crystal, space group, case, functional, remark, net magnetic moment [μB/atom]
NiCu, I41/amd, "(001) surface, d_slab = 12.2 Å", PBEsol, -, 0.14
BaCoAuP, P4/nmm, "(100) surface, 7.6 Å film", PBEsol, -, 0.00
CsKNaUCl6, F-43m, -, PBEsol+U, -, 0.30
Co2PtNi2, -, "(10-11)-oriented slab, thickness: approx. 9 Å, indexing: ordered cell", HSE06, -, 1.25
FeCo6Pd, P3m1, "(11-20) surface, d_slab = 3.8 Å", PBEsol, -, 1.79
W2Co3Pt4, C2/m, -, PBEsol, -, 0.30
CuCoCl3Br, P1, -, r2SCAN, -, 0.67
chromium gallium carbide, R-3m, "(11-20) surface, d_slab = 7.1 Å", r2SCAN, -, 0.96
Pt3Ni4, R-3m, "(11-20) surface, d_slab = 5.3 Å", PBEsol, -, 0.51
FeCo2B, Pna21, -, PBEsol, -, 1.03
vanadium monoxide, P4/nmm, "(001) surface, d_slab = 4.5 Å", LDA+SOC, -, 0.00
NdNi2Sb2, P4/nmm, -, r2SCAN, -, 0.69
SmVO4, I41/a, -, r2SCAN-L, -, 0.83
KNa2CrO4, I-42m, "(100) surface, d_slab = 14.4 Å", r2SCAN, -, 0.12
Mn3Cu4Ge2, -, "(10-10)-oriented slab, approximately 12 Å thick, indexed in the ordered unit cell, with Pd on the outermost Cu sites", HSE06, -, 1.33
RhCo3Pt, -, "(11-20)-oriented slab, with a thickness of about 8 Å", r2SCAN, -, 1.45
Ru5Co4Ni, P4/m, -, BLYP, doubtful, 0.36
TiVO4, P21/m, "(010) surface, d_slab = 9.2 Å", HSE06, -, 0.17
CrMnSb2O8, Cmmm, "(010) surface, d_slab = 9.9 Å", r2SCAN, not the ground state, 0.58
ZrMnGe, I4/mmm, -, LDA, -, 0.91
TaMn4Al3, P4/mmm, "(110) surface, d_slab = 6.3 Å", HSE06, -, 1.73
Gd2AgZn, P4/mmm, "(110) surface, d_slab = 10.1 Å", HISS, -, 3.84
U2AsN2, P-3m1, "(11-20) surface, 3.8 Å film", r2SCAN, -, 0.60
monoclinic europium(II) iodide, -, -, PBEsol, -, 2.33
La2FeCoO6, R-3, -, AM05, -, 0.50
MnPtCuAl, -, "(110)-oriented slab, ~11 Å thick, outermost Al replaced by Ga", HISS, -, 1.12
Mn2Co3Al, Cmmm, -, HSE06, -, 1.72
double perovskite Ca2ScOsO6, -, -, r2SCAN, not the ground state, 0.30
Cs2AuMnBr6, I4/mmm, "(100) surface, d_slab = 7.7 Å", PBEsol, -, 0.40
Sc2CoGa, Fm-3m, "(110) surface, d_slab = 6.8 Å", PBEsol, not the ground state, 0.08
HfZrRuCo, F-43m, -, r2SCAN, -, 0.27
SrMn2F6, C2/m, "(010) surface, d_slab = 6.1 Å", HSE06, not the ground state, 1.11